DFT results

DD-RSH-CAM run on InAl3P4 (P-43m, no. 215), palladium replacing indium (Pd_In), an ordered alloy finished: shortest Pd–P bond length, q = -2 = 2.39 Å, palladium displacement from the lattice site in the -2 charge state = 0.01 Å